DFT results

O vacancy near the HfO₂/SiO₂/Si₀.₇₅Ge₀.₂₅(001) interface (Si₀.₇₅Ge₀.₂₅ strained to Si), 0.7 Å into the amorphous SiO2 from interface 1, the upper (001) face of Si0.75Ge0.25 against SiO2, total charge 0, reaction: Si-Si + HF → Si-F + H-Si | RPBE (remark: one path at one site in one model; the products have a lower arrangement; not checked against measurements) | final-state energy, EFS, with the bare neutral site and HF in the gas phase as the energy zero -1.18 eV